Computed values

When an O atom (bonded to 1 In and 3 Zn; 3.56 Å from the defect) at interstitial H (charge -1; as a hydroxyl; nearest metals Ga at 2.7 Å, In at 2.8 Å, In at 2.8 Å, Zn at 2.9 Å and In at 2.9 Å) in amorphous InGaZnO4 (a-InGaZnO4) is calculated with r²SCAN (remark: such values missed their lab check; a learned potential made the glass; it may ionize in a larger cell; metals trap two of the electrons, and in HSE06 such forms are almost never as stable as charge +1), the ¹⁷O C_Q is -1.10 MHz and the quadrupolar asymmetry is 0.81.
We ran r2SCAN ΔSCF on N incorporated on the O sublattice in ordered Hf0.5Zr0.5O2 (space group Pc) (polar orthorhombic phase, Hf and Zr in alternate (001) planes, charge +1, on the O site with 2 Hf at 2.04 to 2.13 Å and 1 Zr at 2.17 Å, atom: Hf with 6 O at 2.03 to 2.18 Å and 1 N at 2.20 Å, 2.2 Å from the defect) (remark: such values missed their lab check, which had only other elements; the frozen core may make Hf's shifts 10 to 20% too large) and found that its Hf 4f XPS chemical shift relative to the defect-free host is -0.15 eV, its Hf 4f initial-state CLS vs. defect-free bulk is -0.11 eV and its final-state relaxation contribution to the Hf 4f BE shift from the perfect-lattice value is -0.04 eV.
We ran r²SCAN on an O vacancy near an interface of the HfO2/SiO2/Si(001) stack (4.5 Å into the amorphous HfO2 from interface 2, the first interface of SiO2 with HfO2, total charge 0, reaction: the O vacancy + H2 → 2 H on its cations) (remark: one path at one site in one model; not checked against measurements) and found that its relative energy of the initial state (zero: separated neutral site and H2 gas molecule) is 0.11 eV, its ETS − E(site⁰) − E(H2, gas) is 0.39 eV and its EFS relative to neutral site + H2(g) is -1.54 eV.
We ran rev-vdW-DF2 on a layer of atomic bromine adsorbed on silicon-terminated HfSi(210) (cell axes ordered b < c < a) (periodic surface cell of 1.07 square nanometres) (remark: not checked against measurements) and found that its average formation energy per adsorbate at a coverage of 0.9 nm⁻², relative to gas-phase Br2 is -2.27 eV, its average formation energy per adsorbate at a coverage of 1.9 nm⁻², relative to gas-phase Br2 is -2.26 eV, its average formation energy per adsorbate at a coverage of 2.8 nm⁻², relative to gas-phase Br2 is -2.23 eV, its average formation energy per adsorbate at a coverage of 3.7 nm⁻², relative to gas-phase Br2 is -2.21 eV, its average formation energy per adsorbate at a coverage of 5.6 nm⁻², relative to gas-phase Br2 is -2.09 eV and its average formation energy per adsorbate at a coverage of 6.5 nm⁻², relative to gas-phase Br2 is -2.02 eV.